Computed values

Crystal, Symmetry, Case, Functional, Electrical resistivity at 300 K [μΩ·cm]
HfY2P3, #139, -, DFT-r2SCAN, 23
AlPdBaSi2, #107, -, DFT-PBEsol, 29
Sc2SbSe, #187, -, DFT-PBEsol, 28
AlZnPd2, #123, using the Pd2AuAl cell parameters, DFT-r2SCAN, 13